DFT results

interstitial O at the asymmetric 40.5° grain boundary (5 -14 3)/(-5 -13 6) (Σ23) in bcc Mo, site ranked 54 of 86 from the most stable by a learned potential, 0.66 solute atoms per nm²
functional: LAK + Landauer transport
remark: the same calculation in r2SCAN missed its lab check on pure metals' clean boundaries
added area-specific resistance vs. the undoped boundary: 0.082 fΩ m²
ASR (area-specific resistance): 1.06 fΩ m²
average reflection probability R for electrons incident from the (5 -14 3) grain: 55.7 %
average reflection probability R for electrons incident from the (-5 -13 6) grain: 55.0 %
Landauer G/A: 0.5234 ×10¹⁵ S/m²